Simulation summary

4H-carborundum (P63mc, no. 186), C_Si–V_Si center, on the hexagonal site of Si and the hexagonal site of Si, net spin 1 μB at charge +1 and 0 μB at charge 0 / DD-r²SCAN + one-dimensional multiphonon theory with HSE06 coupling (remark: the same atoms are lower as another defect; may be a broken-symmetry spin state; the spin is unsure; near or past the s-wave limit, so it only shows fast capture; such values missed their lab check badly, and real capture can be far faster) / hole capture cross section by direct multiphonon emission at room temperature for the defect in charge state 0 4.3e-14 cm²